Calculated properties

## Fe-Ni-Al compound Fe$_2$Ni$_3$Al in C2/m
r²SCAN results
mass per unit volume: 7.66 g/cm^3
decomposition energy (negative if stable): 41 meV atom⁻¹
atomisation energy per atom: 4.74 eV/atom
DOS(E$_F$): 0.46 per eV per atom